Simulation summary

Crystal, Space group, Method, Mass per unit volume [g/cm3], Formation energy with respect to competing phases [meV per atom], E_coh per atom [eV atom⁻¹], DOS at EF [per eV per atom]
titanium niobium carbide Ti₂Nb₃C, C2/m, DFT-r2SCAN, 6.83, 42, 6.38, 0.97